When Ga replacing Zn in Sr4 Zn1 [I4/mmm] (1 out of 5) is calculated with AM05, the DOS near E$_{F}$ (about ±0.4 eV) is 0.909 states/eV per atom. When a (1 1 0)-oriented surface of Al2 Mn1 V1 [F$\bar{4}$3m] (12.4 Å thick film) is calculated with hybrid DFT (HSE06) (remark: doubtful), the net magnetization is 0.19 μ_B/atom. We ran DFT (r2SCAN) on Sn substituting for S (next to 2 Cu and 2 Ge) in Cu2GeS3 [Imm2] (1 in 15) (remark: doubtful: the average over energy may be far from the value at the Fermi level itself, and can even change the other way) and found that its DOS near E$_{F}$ (about ±0.4 eV) is 0.161 states/eV per atom. We ran hybrid DFT (HSE06) on P replacing S in Pd3 S4 Y1 [Pm$\bar{3}$n] (1 out of 16) and found that its DOS near E$_{F}$ (about ±0.4 eV) is 0.234 states/eV per atom. When La2 P2 Pt1 Rh1 [P3m1] is calculated with DFT (r2SCAN), the DOS near E$_{F}$ (about ±0.4 eV) is 0.410 states/eV per atom. When a (1 0 0)-oriented surface of Ga5 Mn2 [P4/mbm] (8.7 Å thick film) is calculated with r²SCAN+rVV10, the WF is 4.21 eV. When Mo replacing Nb in Ir2 Nb1 Rh1 [P4/mmm] (1 out of 8) is calculated with hybrid DFT (HSE06), the energy of substitution is 1.77 eV. We ran GAM on ordered Mg$_{0.25}$Zn$_{0.5}$Hg$_{0.25}$Se$_{0.25}$Te$_{0.75}$ [Pm] and found that its E$_{f}$ is -0.34 eV per atom.